Calculated properties

Q: What does PBEsol on HSE06 geometries give for Ge on Si's site next to Zn on Si's site in diamond cubic Si (space group Fd-3m) (charge 0, spin 1, about Cs symmetry, nucleus: Ge with 3 Si at 2.37 to 2.40 Å and 1 Zn at 2.50 Å, part of the defect and with the most spin) (remark: the ground state is unsure)?
A: The spin density integrated over the atom's Voronoi cell is 0.177 electrons.